Simulation summary

formula; system; method; remark; result
amorphous InGaZnO₄; "O atom (bonded to 2 In and 2 Zn; 2.65 Å from the defect) at interstitial H (charge -1; as a hydroxyl; nearest metals In at 2.6 Å, Zn at 2.6 Å, Ga at 2.7 Å, In at 2.7 Å and In at 2.7 Å)"; LAK on r2SCAN geometries; "such values missed their lab check; a learned potential made the glass; metals trap two of the electrons, and in HSE06 such forms are almost never as stable as charge +1"; C_Q(¹⁷O) -2.84 MHz
amorphous In-Ga-Zn-O (In:Ga:Zn = 1:3:2); O atom (bonded to 2 Ga and 1 Zn at 1.87 to 1.94 Å), no defects, quench #2; LAK on r2SCAN geometries; "such values missed their lab check; a learned potential made the glass"; C_Q(¹⁷O) 4.94 MHz
amorphous In-Zn-O with In:Zn = 1:3; "O atom (bonded to 2 In and 2 Zn; 3.29 Å from the defect) at interstitial H (charge -1; as a hydroxyl; nearest metals Zn at 2.4 Å, Zn at 2.5 Å, Zn at 2.6 Å, Zn at 2.6 Å and Zn at 2.7 Å)"; HSE06 on r2SCAN geometries; "such values missed their lab check; a learned potential made the glass; it may ionize in a larger cell; metals trap two of the electrons, and in HSE06 such forms are almost never as stable as charge +1"; C_Q(¹⁷O) -2.58 MHz
amorphous In-Ga-O with In:Ga = 2:1; O atom (bonded to 1 In and 2 Ga at 1.87 to 2.17 Å), no defects, quench #2; r2SCAN with semicore states; "such values missed their lab check; a learned potential made the glass; the sign means little, as η is near 1"; C_Q(¹⁷O) -4.51 MHz
amorphous In-Ga-Zn-O (In:Ga:Zn = 5:1:6); "O atom (bonded to 1 In and 3 Zn; to 4 Zn without the defect; 2.62 Å from the defect) at interstitial H (charge -1; as H on metal; nearest metals Zn at 1.7 Å, Zn at 1.7 Å, Zn at 1.8 Å, In at 2.9 Å and Zn at 3.3 Å)"; HSE06 on r2SCAN geometries; "such values missed their lab check; a learned potential made the glass; usually not the lowest form at this charge; includes a lasting rearrangement of the glass"; C_Q(¹⁷O) 3.68 MHz
amorphous In-Ga-Zn-O (In:Ga:Zn = 10:1:1); "O atom (bonded to 3 In; 3.86 Å from the defect) at interstitial H (charge -1; as a hydroxyl; nearest metals In at 2.6 Å, Ga at 2.6 Å, Ga at 2.8 Å, In at 2.8 Å and In at 3.1 Å)"; r2SCAN; "such values missed their lab check; a learned potential made the glass; it may ionize in a larger cell; metals trap two of the electrons, and in HSE06 such forms are almost never as stable as charge +1; includes a lasting rearrangement of the glass"; "C_Q(¹⁷O) 4.33 MHz; EFG tensor asymmetry 0.44"
amorphous In-Ga-Zn-O (In:Ga:Zn = 3:1:1); "O atom (bonded to 1 In, 1 Ga and 1 Zn; 2.63 Å from the defect) at an O vacancy (charge 0; the missing O was bonded to 1 In and 2 Ga; nearest metals Ga at 1.6 Å, In at 1.7 Å, Ga at 2.4 Å, Zn at 2.6 Å and In at 3.4 Å)"; LAK on r2SCAN geometries; "such values missed their lab check; a learned potential made the glass; the sign means little, as η is near 1"; C_Q(¹⁷O) -3.37 MHz
amorphous In-Ga-Zn-O (In:Ga:Zn = 1:1:2); "O atom (bonded to 1 Ga and 2 Zn; 3.70 Å from the defect) at an O vacancy (charge +2; the missing O was bonded to 1 In, 1 Ga and 2 Zn; nearest metals Zn at 2.4 Å, Zn at 2.4 Å, Ga at 2.6 Å, Zn at 3.3 Å and Ga at 3.4 Å)"; r2SCAN; "such values missed their lab check; a learned potential made the glass; includes a lasting rearrangement of the glass"; "C_Q(¹⁷O) 4.70 MHz; EFG tensor asymmetry 0.46"
amorphous In-Ga-Zn oxide (In:Ga:Zn = 1:4:1); "O atom (bonded to 1 In, 2 Ga and 1 Zn; 2.81 Å from the defect) at interstitial H (charge -1; as a hydroxyl; nearest metals Ga at 2.4 Å, Ga at 2.5 Å, In at 2.6 Å, Ga at 2.7 Å and In at 2.9 Å)"; r2SCAN; "such values missed their lab check; a learned potential made the glass; metals trap two of the electrons, and in HSE06 such forms are almost never as stable as charge +1; includes a lasting rearrangement of the glass; the sign means little, as η is near 1"; "C_Q(¹⁷O) 3.31 MHz; EFG tensor asymmetry 0.95"
amorphous In-Ga-Zn-O (In:Ga:Zn = 2:1:1); "O atom (bonded to 2 In and 1 Ga; 4.00 Å from the defect) at interstitial H (charge -1; as H on metal; nearest metals In at 1.9 Å, In at 1.9 Å, In at 2.9 Å, Zn at 3.3 Å and Ga at 3.4 Å)"; LAK on r2SCAN geometries; "such values missed their lab check; a learned potential made the glass; usually not the lowest form at this charge"; C_Q(¹⁷O) 4.74 MHz
amorphous In-Ga-Zn-O (In:Ga:Zn = 1:1:4); "O atom (bonded to 1 In, 1 Ga and 2 Zn; 3.19 Å from the defect) at an O vacancy (charge +2; the missing O was bonded to 2 Ga and 1 Zn; nearest metals Zn at 2.6 Å, Ga at 3.0 Å, Zn at 3.1 Å, Ga at 3.1 Å and In at 3.1 Å)"; r2SCAN; "such values missed their lab check; a learned potential made the glass; includes a lasting rearrangement of the glass"; "C_Q(¹⁷O) 1.36 MHz; EFG tensor asymmetry 0.36"
amorphous In-Ga-Zn-O (In:Ga:Zn = 4:2:3); "O atom (bonded to 3 In and 1 Ga; 2.82 Å from the defect) at an O vacancy holding two H (charge 0; as two H on metals; the missing O was bonded to 3 In and 1 Zn; nearest metals Zn at 2.1 Å, In at 2.2 Å, In at 2.3 Å, In at 2.5 Å and Zn at 3.1 Å)"; LAK on r2SCAN geometries; "such values missed their lab check; a learned potential made the glass"; C_Q(¹⁷O) -1.61 MHz